## Ge8S3Se3Te2 (Cm)
rVV10 results
softest optical mode frequency at q = 0 (negative if unstable): 24.04 cm-1

## Ga2SSeTe (Cm), (010) surface, 9.7 Å film
HISS results
calculated band gap: 2.8 eV